Computed values

rev-vdW-DF2 predicts that MgLa$_4$Zn (P4/mmm) has a density of electronic states g(E) within roughly 0.4 eV on either side of the Fermi level of 1.191 states/eV per atom.

TASK predicts that Y$_2$Rh$_2$Zn (Immm) has a density of electronic states g(E) within roughly 0.4 eV on either side of the Fermi level of 0.439 states/eV per atom.

DFT-HSE06 gives Fe (Fm-3m) (remark: doubtful) a density of electronic states g(E) within roughly 0.4 eV on either side of the Fermi level of 0.925 states/eV per atom.

DFT-HSE06 predicts that PdPtSb$_2$ (P$\bar{3}$m1) has a density of electronic states g(E) within roughly 0.4 eV on either side of the Fermi level of 0.389 states/eV per atom.

DFT-PBEsol predicts that $\mathrm{La_{Rh}}^{0}$ in La$_2$Rh$_3$Ge (R$\bar{3}$m) (24-atom simulation cell) has a density of electronic states g(E) within roughly 0.4 eV on either side of the Fermi level of 0.599 states/eV per atom.

rMS-RPBEl gives $\mathrm{V_{Ti}}^{0}$ (3-fold site) in Ti$_8$CN$_4$ (R$\bar{3}$m) (26-atom simulation cell) a density of electronic states g(E) within roughly 0.4 eV on either side of the Fermi level of 0.473 states/eV per atom.

MGGAC predicts that Ag2MnSbSe4 (Pmn21) has a density of electronic states g(E) within roughly 0.4 eV on either side of the Fermi level of 0.264 states/eV per atom, a spin polarization near E$_F$ of 66.51 % and a maximum spin magnetic moment on a single atom of 4.117 μ_B.

DFT (LDA) gives CaAu3Sn3 (P21/m) a density of electronic states g(E) within roughly 0.4 eV on either side of the Fermi level of 0.410 states/eV per atom.